compound  case  functional  remark  closest bonding distance of adsorbate C to surface Zn [Å]  closest bonding distance of adsorbate C to surface O [Å]  O-H(surf)···F hydrogen bond length (shortest, H···F) [Å]  maximum change in C–C bond length upon adsorption [Å]  largest change in C–F bond distance upon adsorption [Å]
hexafluorobutadiene adsorbed on hydroxylated wurtzite ZnO(0001), with 5.6 bridging OH per nm²  molecular adsorption, coverage 0.92 nm⁻²  r²SCAN+rVV10  the slab has an unscreened polarization field; a bond of the surface opens  2.03  1.31  2.07  0.194  0.098